Calculated properties

According to TASK, Ti2Ni3Cu [P-3m1] has a density of states within about 0.2 eV of the Fermi level of 0.788 states/eV per atom.
At the DFT-HSE06 level, a (100)-oriented slab of BaCdBiF (ca. 9 Å thick, in the ordered crystal's own setting, outermost Bi sites occupied by Sb) shows an ionization potential of 3.16 eV.
At the DFT-r2SCAN level, CsK4CuBi2 [R-3m] shows a hole mass (harmonic mean over directions) of 0.650 m_e and an energy of mixing from Cs5CuBi2 and K5CuBi2 in the R-3m structure of -6.713 meV/atom.
At the DFT-PBEsol level, Zr3GaSe [Cmcm] shows a density of states within about 0.4 eV of the Fermi level of 0.709 states/eV per atom, a shear modulus (Hill average) of 33.76 GPa, a Young's modulus (Hill average) of 92.46 GPa, a highest zone-centre vibration of the computed cell of 350.1 cm⁻¹, a Poisson's ratio (Hill average) of 0.369 and a longitudinal speed of sound in a polycrystal of 4.884 km/s.